Calculated properties

Rb2YPuO6 (space group Fm-3m, cubic), T/K = 600 by r2SCAN => cubic-to-harmonic force ratio in percent at classical thermal displacements 21, percentage share of four-phonon interactions in the scattering of heat-conducting phonons 17, wave-like tunneling share of κL in percent 10
Ca2(CN2)F2 (space group P-3m1, trigonal), T/K = 300 by r2SCAN => cubic-to-harmonic force ratio in percent at classical thermal displacements 17, percentage share of four-phonon interactions in the scattering of heat-conducting phonons 24, wave-like tunneling share of κL in percent 5
Gd3WO6(BO3) (space group P63), at 300 K by r2SCAN => cubic-to-harmonic force ratio in percent at classical thermal displacements 14, percentage share of four-phonon interactions in the scattering of heat-conducting phonons 5, wave-like tunneling share of κL in percent 16
Sm2SnS5 (space group Pbam, orthorhombic), T/K = 600 by r2SCAN => cubic-to-harmonic force ratio in percent at classical thermal displacements 24, percentage share of four-phonon interactions in the scattering of heat-conducting phonons 9, wave-like tunneling share of κL in percent 15
Sr2Pd2In (space group C2/c, monoclinic), T/K = 300 by r2SCAN => cubic-to-harmonic force ratio in percent at classical thermal displacements 23, percentage share of four-phonon interactions in the scattering of heat-conducting phonons 10, wave-like tunneling share of κL in percent 7
Ba2CuTeO6 (space group P-1, triclinic), T/K = 300 by r2SCAN => cubic-to-harmonic force ratio in percent at classical thermal displacements 16, percentage share of four-phonon interactions in the scattering of heat-conducting phonons 18, wave-like tunneling share of κL in percent 24
AgGeTeO6 (space group C2/c, monoclinic), T/K = 600 by r2SCAN => cubic-to-harmonic force ratio in percent at classical thermal displacements 18, percentage share of four-phonon interactions in the scattering of heat-conducting phonons 13, wave-like tunneling share of κL in percent 8
GeSiTe3 (space group P-31m, trigonal), T/K = 600 by r2SCAN+rVV10 => cubic-to-harmonic force ratio in percent at classical thermal displacements 28, percentage share of four-phonon interactions in the scattering of heat-conducting phonons 11, wave-like tunneling share of κL in percent 13
ordered Hf0.5Zr0.5S3 (space group Pm, monoclinic), T/K = 600 by r2SCAN+rVV10 => cubic-to-harmonic force ratio in percent at classical thermal displacements 23, percentage share of four-phonon interactions in the scattering of heat-conducting phonons 14, wave-like tunneling share of κL in percent 3
chalcopyrite-type BeSiP2, T/K = 300 by r2SCAN => cubic-to-harmonic force ratio in percent at classical thermal displacements 14, percentage share of four-phonon interactions in the scattering of heat-conducting phonons 5, wave-like tunneling share of κL in percent 0.00
demicheleite-(I) (bismuth sulfoiodide), T/K = 600 by r2SCAN+rVV10 => cubic-to-harmonic force ratio in percent at classical thermal displacements 26, percentage share of four-phonon interactions in the scattering of heat-conducting phonons 24, wave-like tunneling share of κL in percent 16
KPt2S3 (space group R-3m, rhombohedral), T/K = 600 by r2SCAN => cubic-to-harmonic force ratio in percent at classical thermal displacements 23, percentage share of four-phonon interactions in the scattering of heat-conducting phonons 19, wave-like tunneling share of κL in percent 10
ZnGeAsP (space group R3m, rhombohedral), T/K = 600 by r2SCAN => cubic-to-harmonic force ratio in percent at classical thermal displacements 23, percentage share of four-phonon interactions in the scattering of heat-conducting phonons 20, wave-like tunneling share of κL in percent 1
YSc3(BO3)4 (space group P-1, triclinic), T/K = 600 by r2SCAN => cubic-to-harmonic force ratio in percent at classical thermal displacements 19, percentage share of four-phonon interactions in the scattering of heat-conducting phonons 10, wave-like tunneling share of κL in percent 20
Na2LiIrO4 (space group P2/m, monoclinic), T/K = 300 by r2SCAN => cubic-to-harmonic force ratio in percent at classical thermal displacements 18, percentage share of four-phonon interactions in the scattering of heat-conducting phonons 12, wave-like tunneling share of κL in percent 3
Ca6S5 (space group C2/m, monoclinic), T/K = 300 by r2SCAN+rVV10 => cubic-to-harmonic force ratio in percent at classical thermal displacements 18, percentage share of four-phonon interactions in the scattering of heat-conducting phonons 10